DFT results

Within HSE, Ba on Hf's site next to Nb on Hf's site in monoclinic HfO2 (space group P21/c) (charge 0, spin 1/2, about C1 symmetry, nucleus: Hf with 7 O at 2.00 to 2.77 Å, 2.77 Å from the atom with the most spin) (remark: this charge is never the stable one) is found to have an atomic spin population (Voronoi partitioning) of -0.010 electrons, a p-orbital spin population in the atom's PAW sphere of -0.001 electrons and an integrated d spin density inside the atomic PAW sphere of -0.009 electrons. Zr replacing Al paired with La replacing Al (ZrAl–LaAl) in alpha-Al$_2$O$_3$ (space group R-3c) (charge 0, spin 1/2, about C3 symmetry, nucleus: La with 9 O at 2.15 to 2.95 Å, part of the defect, 3.04 Å from the atom with the most spin) was studied in r²SCAN on HSE06 geometries (remark: hardly checked against measurements for such a metal; the isotropic part lacks core polarization), where its A$_{iso}$(¹³⁹La) equals 18.5 MHz and its anisotropic HF constant b of ¹³⁹La (defined by A∥ = a + 2b) equals 4.58 MHz.